Calculated properties

Within r²SCAN, of the electrons alone, at long wavelengths, Ca<sub>2</sub>TlAsTe<sub>4</sub> (Cm) is found to have a birefringence of 0.529 and a refractive index of 3.938.

Measurements on KBrO3 (R3m) find a formation enthalpy of -360.2 kJ/mol, or -0.7466 eV/atom (298 K). potassium bromate (R3m) was studied in r²SCAN+rVV10, where its energy of formation equals -0.72 eV per atom.

Lu<sub>6</sub>B<sub>4</sub>O<sub>22</sub>C<sub>4</sub> (C2/c) was studied in r2SCAN, where its energy of formation equals -2.79 eV per atom.

Within phonons alone in r²SCAN, at 300 K, NbBeB (P-6m2) is found to have a mean free path of electrons at 300 K in r2SCAN of 42.2 nm.

Within r2SCAN, Rb<sub>4</sub>UO<sub>5</sub> (rubidium uranium oxide) (I4) is found to have a density of 5.24 g/cm³, an energy above competing phases of 37 meV/atom and a cohesive energy of 4.64 eV/atom.

Zr<sub>2</sub>Hf<sub>2</sub>CN<sub>3</sub> (R-3m) was studied in r2SCAN, where its net moment equals 0.00 μB per atom.

ScAlCO (P63mc) was studied in r2SCAN, where its energy of formation equals -1.92 eV per atom.

BiPtS (P213) was studied in r2SCAN, where its width of the hyperbolic range of photon energy equals 0.00 eV, its chroma C* equals 3, its lightness L* equals 74, its redness a* equals 0.00, its yellowness b* equals 3 and its least plasma energy over polarisations equals 2.94 eV.

SrCaAs2 (P-62m) was studied in HSE06, where its computed band gap equals 0.67 eV.

CsGeF3 (P21/m) was studied in r2SCAN, where its static permittivity equals 5.1.

Within G₀W₀@r²SCAN (with r²SCAN's spin-orbit coupling added), cubic rubidium hexafluorotitanate(IV) (Fm-3m) is found to have a computed least direct gap by G0W0 with spin-orbit coupling of 9.73 eV and a computed excess of the least direct gap over the band gap by G0W0 with spin-orbit coupling of 0.02 eV.

Within r2SCAN, TlCaF<sub>3</sub> (thallium calcium fluoride) (Pnma) is found to have a volume of 17.3 Å³ per atom.